When tetragonal Na2Zn2CSe (space group No. 99) is calculated with HSE06@PBE, the theoretical direct band gap is 1.284 eV.